{"formula": "Al3Ba3SiGe2", "sg": "R32", "xc": "PET-OMat-S (machine-learned potential)", "enthalpy of formation [eV/atom]": -0.4}
{"formula": "Al2O3", "sg": "R3m", "case": "(11-20) surface, 6.0 Å film", "xc": "DFT-r2SCAN", "EA [eV]": 2.1, "observed": "Al2O3 (phase not stated): electron affinity 1.92 eV"}
{"formula": "W2MoSi6", "sg": "C222", "xc": "LAK", "remark": "doubtful: it includes the strain energy of another functional's geometry", "enthalpy of formation [eV/atom]": -0.2}
{"formula": "SrAl2Si2", "sg": "P-3m1", "case": "(11-20) surface, 6.3 Å film", "xc": "DFT-PBEsol", "E_surf [J/m^2]": 0.9}
{"formula": "MgSiO3 (magnesium metasilicate)", "sg": "C2/m", "case": "(100) surface plane, 12.3 Å thick film", "xc": "HSE06@PBE", "theoretical band gap Eg [eV]": 6.5, "observed": "bulk MgSiO3 (enstatite, Pbca): band gap 8.8 eV (300 K, normal-incidence specular reflectance)"}
{"formula": "RbCsSb2O6", "sg": "Fm-3m", "xc": "r²SCAN+rVV10", "N(E) within ~0.4 eV of EF [states/eV per atom]": 0.114}
{"formula": "In3P2Sb", "sg": "Imm2", "case": "(010) surface, 19.4 Å film", "xc": "DFT-PBEsol", "EA [eV]": 4.3}
{"formula": "In3Al2P3As2", "sg": "Cm", "case": "neutral P-on-In antisite (site 2 of 3), 30-atom cell, from the pure elements", "xc": "DFT-PBEsol", "energy of formation [eV]": 2.2}
{"formula": "AlZnScO4", "sg": "Imma", "case": "neutral zinc-on-scandium antisite defect, calculated in a cell of 28 atoms", "xc": "DFT (LDA)", "net spin magnetisation per cell [μ_B]": 0.989, "maximum spin magnetic moment on a single atom [μ_B]": 0.136}
{"formula": "Pu2C3-type lanthanum sesquicarbide", "case": "neutral missing carbon atom, calculated in a cell of 40 atoms", "xc": "PBE+D4", "N(E) within ~0.4 eV of EF [states/eV per atom]": 0.565}
{"formula": "MoW", "sg": "Cmmm", "case": "(010) surface plane, 11.2 Å thick film", "xc": "DFT-PBEsol", "remark": "doubtful", "N(E) within ~0.2 eV of EF [states/eV per atom]": 0.746}
{"formula": "alpha-alane (aluminum hydride)", "case": "(11-20) surface plane, 6.7 Å thick film", "xc": "PBE+D3", "EA [eV]": 4.2}
{"formula": "MoZrN2", "sg": "P-6", "case": "neutral missing zirconium atom (3-fold site), calculated in a cell of 36 atoms", "xc": "DFT-PBE", "average outward displacement of the defect's nearest neighbors [angstrom]": -0.028, "maximum host-atom displacement [angstrom]": 0.287}
{"formula": "Cu3Al4", "sg": "C2/m", "case": "(100) surface, 4.3 Å film", "xc": "DFT-PBE", "E_surf [J/m^2]": 1.0}
{"formula": "NiP2O6 (nickel metaphosphate)", "sg": "P-31m", "case": "(11-20) surface plane, 9.0 Å thick film", "xc": "LDA+U", "remark": "not the ground state; doubtful: it includes the strain energy of another functional's geometry", "E_surf [J/m^2]": 2.1}
{"formula": "In4AlGaSe3S3", "sg": "Cm", "xc": "PBE+D3", "remark": "doubtful: it includes the strain energy of another functional's geometry", "enthalpy of formation [eV/atom]": -0.6}